DFT results

According to HSE, vigezzite (CaNb2O6) has a calculated Eg^dir of 4.66 eV and a calculated E_gap with SO coupling of 4.65 eV. At the r²SCAN+rVV10 level, CuAlBr4 [Pna2_1] shows a formation enthalpy of -0.96 eV per atom. According to r²SCAN, a (11-22)-oriented NiAs-type CuSn surface [P6_3/mmc] has a surface energy γ of 0.78 J/m². According to r²SCAN, V4CdC2 [P-3m1] has a ρ of 6.69 g/cm³, a signed distance to the hull of all other phases (positive above) of 41 meV atom⁻¹, a cohesive energy (E_coh) of 5.45 eV per atom and a DOS(EF) of 0.58 per eV per atom.